With RPBE//rev-vdW-DF2, we obtain for the decomposition of surface-bound CH₃C(O)CHCHCHCH to surface-bound CH₃C(O)CHCHCHC and hydrogen adatom on Rh(211) (remark: not checked against measurements) a reaction energy for separately adsorbed reactants and products of -0.61 eV.
With ωB97M-V/SMD//B3LYP-D4 with 12 explicit outer waters and a learned potential's vibrations, we obtain for the aqueous conversion of [ZrF5(H2O)]⁻ (octahedral, singlet) to [ZrF5(H2O)2]⁻ (pentagonal bipyramidal, singlet) (water gained or lost referenced to the liquid) (remark: not checked against measurements; unsure by about 10 kJ/mol) a ΔG° at 25 °C of 3.0 kJ/mol.
Calculations on CH3CHCH2 adsorbed on Ir(211) with RPBE//rev-vdW-DF2 (remark: the same calculation in rev-vdW-DF2 missed its lab check on binding energies) yield an adsorption Gibbs free energy ΔG_ads(T, p) at T = 200 °C and p = 10 Pa, harmonic approximation of 0.19 eV, an adsorption Gibbs free energy ΔG_ads(T, p) at T = 300 °C and p = 10 Pa, harmonic approximation of 0.46 eV and an adsorption Gibbs free energy ΔG_ads(T, p) at T = 400 °C and p = 10 Pa, harmonic approximation of 0.72 eV.
With r²SCAN, we obtain for a Ga atom (neighbours O at 1.88, 1.88 and 1.92 Å; H at 1.66 Å; nearest metal In at 2.96 Å; 1.66 Å from the defect) at an O vacancy holding one H (charge 0; as H on metal; the missing O was bonded to 2 In, 1 Ga and 1 Zn; nearest metals Ga at 1.9 Å, In at 2.4 Å, Zn at 2.5 Å, In at 2.6 Å and In at 3.6 Å) in amorphous mixed oxide of indium, gallium and zinc in the atomic proportions 3:2:1 (remark: not checked against measurements; a learned potential made the glass; it may ionize in a larger cell; this method's Ga and In couplings were 30 to 70% too small in two measured radicals; the isotropic part lacks core polarization; this form is never the stable one in HSE06) a ⁶⁹Ga isotropic HFC constant of -76.0 MHz, a principal value of A(⁶⁹Ga) with the smallest magnitude of -40.0 MHz, a principal ⁶⁹Ga HFCC (middle in magnitude) of -91.0 MHz and a ⁶⁹Ga HFC tensor principal value of greatest magnitude of -96.0 MHz.